Simulation summary

NH₃/Ir(100) | rev-vdW-DF2 | minimum bond length from adsorbed-species nitrogen to surface iridium 2.14 angstrom | N-H bond length of the adsorbed species 1.02 angstrom